First-principles data

crystal, system, theory, remark, ⁶⁷Zn quadrupolar coupling constant C_Q [MHz]
amorphous InGaZnO4 of low density (4.75 g/cm³), "Zn atom (bonded to 4 O; 2.88 Å from the defect) at interstitial H (charge +1; as a hydroxyl; nearest metals Ga at 2.4 Å, Ga at 2.6 Å, Zn at 2.7 Å, Zn at 2.9 Å and In at 3.2 Å)", LAK on r2SCAN geometries, such values missed their lab check; a learned potential made the glass, -26.0